Computed values

the gas-phase dissociative electron attachment e⁻ + AlF3(NHMe2) → AlF3⁻ + HNMe2
functional: r²SCAN-D4//ωB97X-D3(BJ)
remark: not checked against measurements
0 K thermochemical threshold energy: 0.89 eV

the gas-phase dissociative electron attachment e⁻ + WO(OH) → W(OH)⁻ + O
functional: r²SCAN-D4//ωB97X-D3(BJ)
remark: not checked against measurements
0 K thermochemical threshold energy: 7.13 eV

gas-phase dissociative electron attachment e⁻ + SnMe(OMe) → Sn(OMe) + CH3⁻
functional: CCSD(T)//ωB97X-D3(BJ)
remark: not checked against measurements
0 K thermochemical threshold energy: 2.44 eV

the gas-phase ion-pair formation e⁻ + n-C3F7I → n-C3F7⁺ + I⁻ + e⁻, parent molecule: heptafluoro-1-iodopropane
functional: ωB97M-V//ωB97X-D3(BJ)
remark: not checked against measurements
0 K thermochemical threshold energy: 8.27 eV

dissociative electron ionisation of isolated Ni(CO)2(OH2) (products: Ni(CO)(OH2), CO⁺, 2 e⁻)
functional: CCSD(T)//ωB97X-D3(BJ)
remark: not checked against measurements; some of this molecule's thresholds have a large triples correction
0 K thermochemical threshold energy: 15.19 eV

the gas-phase dissociative ionization e⁻ + pyrazine → C4H3N2⁺ (SMILES [c]1cnccn1) + H + 2 e⁻
functional: r²SCAN-D4//ωB97X-D3(BJ)
0 K thermochemical threshold energy: 12.28 eV

gas-phase DEA reaction MoF4Cl + e⁻ → MoF3Cl + F⁻
functional: r²SCAN-D4//ωB97X-D3(BJ)
remark: not checked against measurements
0 K thermochemical threshold energy: 0.90 eV

gas-phase dissociative electron attachment e⁻ + InMe3(NH3) → InMe2(NH3) + CH3⁻
functional: r²SCAN-D4//ωB97X-D3(BJ)
remark: not checked against measurements
0 K thermochemical threshold energy: 2.67 eV

the gas-phase dissociative electron attachment e⁻ + ZnH(CF3) → ZnH + CF3⁻
functional: CCSD(T)//ωB97X-D3(BJ)
remark: not checked against measurements
0 K thermochemical threshold energy: 1.55 eV

reaction RhHCl(g) + e⁻ → RhH⁺(g) + Cl(g) + 2e⁻
functional: PBE0-D3(BJ)//ωB97X-D3(BJ)
remark: not checked against measurements
0 K thermochemical threshold energy: 11.70 eV

the gas-phase dissociative electron attachment e⁻ + POBr → PO + Br⁻
functional: CCSD(T)//ωB97X-D3(BJ)
remark: not checked against measurements
0 K thermochemical threshold energy: -0.25 eV

gas-phase dissociative electron attachment e⁻ + ZnH(SiMe3) → Zn(SiMe3)⁻ + H
functional: ωB97M-V//ωB97X-D3(BJ)
remark: not checked against measurements
0 K thermochemical threshold energy: 2.38 eV

the gas-phase dissociative ionization e⁻ + Mo(C6H6) → Mo⁺ + C6H6 + 2 e⁻
functional: ωB97M-V//ωB97X-D3(BJ)
remark: not checked against measurements
0 K thermochemical threshold energy: 8.09 eV

ion-pair production in the gas phase (e + Pb(OH)4 → Pb(OH)3⁺ + OH⁻ + e)
functional: B2GP-PLYP-D3(BJ)//ωB97X-D3(BJ)
remark: not checked against measurements
0 K thermochemical threshold energy: 9.40 eV

the gas-phase dissociative electron attachment e⁻ + Sn(O)Me2 → Sn(O)Me⁻ + CH3
functional: B2GP-PLYP-D3(BJ)//ωB97X-D3(BJ)
remark: not checked against measurements
0 K thermochemical threshold energy: 0.00 eV

gas-phase dissociative electron attachment e⁻ + TaMe4 → TaMe3 + CH3⁻
functional: PBE0-D3(BJ)//ωB97X-D3(BJ)
remark: not checked against measurements; a structure keeps a stray imaginary mode; a ground state's spin is unsure
0 K thermochemical threshold energy: 3.14 eV

electron-induced ion-pair dissociation of gaseous CoCl(CO)2 into CO⁺ and CoCl(CO)⁻
functional: r²SCAN-D4//ωB97X-D3(BJ)
remark: not checked against measurements
0 K thermochemical threshold energy: 13.10 eV

the gas-phase dissociative ionization e⁻ + Ge(NH2)2 → Ge(NH2) + NH2⁺ + 2 e⁻
functional: PBE0-D3(BJ)//ωB97X-D3(BJ)
remark: not checked against measurements
0 K thermochemical threshold energy: 14.60 eV

gas-phase dissociative electron attachment e⁻ + HMe-amd → CH3NHCNCH3⁻ + CH3, parent molecule: N,N'-dimethylacetamidine
functional: CCSD(T)//ωB97X-D3(BJ)
remark: not checked against measurements
0 K thermochemical threshold energy: 2.90 eV

gas-phase ion-pair formation e⁻ + FeMe2 → FeMe⁺ + CH3⁻ + e⁻
functional: PBE0-D3(BJ)//ωB97X-D3(BJ)
remark: not checked against measurements
0 K thermochemical threshold energy: 9.64 eV

the gas-phase dissociative electron attachment e⁻ + Ti(NH2)(NMe2)2 → Ti(NMe2)2 + NH2⁻
functional: B2GP-PLYP-D3(BJ)//ωB97X-D3(BJ)
remark: not checked against measurements
0 K thermochemical threshold energy: 3.49 eV

gas-phase dissociative ionization e⁻ + GeMe3(NEtMe) → GeMe3⁺ + NEtMe + 2 e⁻
functional: ωB97M-V//ωB97X-D3(BJ)
remark: not checked against measurements
0 K thermochemical threshold energy: 9.43 eV

gas-phase dissociative ionization e⁻ + IrCp(CO)(NMe3) → IrCp(CO) + NMe3⁺ + 2 e⁻
functional: PBE0-D3(BJ)//ωB97X-D3(BJ)
remark: not checked against measurements; a ground state's spin is unsure
0 K thermochemical threshold energy: 9.23 eV

the gas-phase dissociative electron attachment e⁻ + Hf(NEt2)3 → Hf(NEt2)2 + NEt2⁻
functional: PBE0-D3(BJ)//ωB97X-D3(BJ)
remark: not checked against measurements
0 K thermochemical threshold energy: 3.37 eV

gas-phase reaction e + InH2Cl → InHCl + H⁺ + 2e
functional: r²SCAN-D4//ωB97X-D3(BJ)
remark: not checked against measurements
0 K thermochemical threshold energy: 16.40 eV

gas-phase reaction e + IrOBr2 → IrBr2 + O⁺ + 2e
functional: r²SCAN-D4//ωB97X-D3(BJ)
remark: not checked against measurements
0 K thermochemical threshold energy: 18.38 eV

dissociative electron ionisation of isolated Mg(CF3)Cl (products: MgCl, CF3⁺, 2 e⁻)
functional: PBE0-D3(BJ)//ωB97X-D3(BJ)
remark: not checked against measurements
0 K thermochemical threshold energy: 11.63 eV

reaction SiI4(g) + e⁻ → SiI3⁺(g) + I(g) + 2e⁻
functional: B2GP-PLYP-D3(BJ)//ωB97X-D3(BJ)
remark: not checked against measurements
0 K thermochemical threshold energy: 9.96 eV

the gas-phase dissociative electron attachment e⁻ + TaCl2(OMe) → TaCl2⁻ + OCH3
functional: B2GP-PLYP-D3(BJ)//ωB97X-D3(BJ)
remark: not checked against measurements; a ground state's spin is unsure
0 K thermochemical threshold energy: 3.62 eV

gas-phase dissociative electron attachment e⁻ + TaCl4(NEt2) → TaCl3(NEt2) + Cl⁻
functional: r²SCAN-D4//ωB97X-D3(BJ)
remark: not checked against measurements
0 K thermochemical threshold energy: 0.31 eV

the gas-phase dissociative electron attachment e⁻ + POI → PO⁻ + I
functional: r²SCAN-D4//ωB97X-D3(BJ)
remark: not checked against measurements
0 K thermochemical threshold energy: 1.16 eV

the gas-phase dissociative electron attachment e⁻ + BCl2(NHtBu) → BCl2 + NHtBu⁻
functional: PBE0-D3(BJ)//ωB97X-D3(BJ)
remark: not checked against measurements
0 K thermochemical threshold energy: 4.80 eV